* Ba2RhRuO6 (C2/m): hybrid DFT (HSE06) calculated E_g (direct) 0.87 eV
* UNi₂B₂C (I4/mmm): DFT (r2SCAN) C11 279 GPa, C12 147 GPa, C13 153 GPa, C33 321 GPa, C44 92.8 GPa, C66 127 GPa
* La₂PdAl₄Ge₂ (I4/mmm): DFT (r2SCAN) electron occupation of the 5d subshell per lanthanum atom 2.4, lanthanum 5d band centre (filled states only, Fermi level at zero) -2.33 eV, electron occupation of the 4f subshell per lanthanum atom 0.2, lanthanum 4f band centre (filled states only, Fermi level at zero) -1.78 eV, electron occupation of the 4d subshell per palladium atom 9.3, palladium 4d band centre (filled states only, Fermi level at zero) -4.91 eV
* double perovskite Sr₂FeSbO₆ (P2₁/c), 121Sb Mössbauer spectrum: DFT (r2SCAN) Sb Mössbauer isomer shift with respect to InSb 8.12 mm/s, e²qQ for Sb -0.21 mm/s, principal EFG component V_zz at the Sb site 0.48 ×10²¹ V/m²
* Ag₂Au₂Zn (Cmc2₁): DFT (r2SCAN) ε′(633 nm) -18, imaginary permittivity ε″ at 633 nm 8.9
* Mg3Pd (P63cm): DFT (r2SCAN) formation energy per atom -0.42 eV atom⁻¹
* Gd(SH)₃ (P6₃/m): DFT (r2SCAN) density of states effective mass for electrons 3.6 m₀, effective density of states for electrons at room temperature 1.7e+20 cm⁻³, splitting between the lowest CB and the next like-spin CB 0.02 eV, energy separation to the opposite-spin conduction band minimum 0.08 eV, effective mass (holes) 0.77 m₀, density-of-states mass m_d* for holes 0.77 m₀
* ThRuH₃ (Cmcm): DFT (r2SCAN) product of resistivity and electron mean free path along the least favourable axis 489 ×10⁻¹⁶ Ω m²
* La₂Rh₃AuAs₄ (P4̄m2): DFT (r2SCAN) ε_2^inter(0.5 eV) 51, ε_2^inter(0.75 eV) 30, ε_2^inter(1 eV) 23, ε_2^inter(1.25 eV) 24, ε_2^inter(1.5 eV) 20, ε_2^inter(2 eV) 12
* K₄U₃NpO₁₂ (Im3̄m): hybrid DFT (HSE06) calculated VBM–CBM gap 3.08 eV
* Pu(PO4)F (Pnma): r2SCAN+U absolute local spin moment on Pu including SOC 3.38 μ_B, total spin magnetic moment with spin-orbit coupling 3.85 μB per formula unit
* MgMn₂O(PO₄)₂ (Pnma): r2SCAN+U shifted to the HSE06 gap calculated absorption onset energy minus bandgap 0.52 eV, direct absorption edge (α = 10 μm⁻¹) 3.00 eV, coefficient of direct absorption for 589 nm light 0.00 per μm, ideal solar cell efficiency for a 0.5 μm thick absorber with direct absorption only 4.4 %